Compound & Case & Method & Remark & Stable charge state across the 4H-SiC band gap [e] \\
\hline
an O dangling bond (backed by one Si) with added H near the interface of SiO2 on the polar faces of 4H-SiC & 3.3 Å into the amorphous SiO2 from interface 1, the Si face, (0001), of 4H-SiC against SiO2 & HISS & one site in one model; shallow levels aren't counted; a lower structure may be missing & 0.00 \\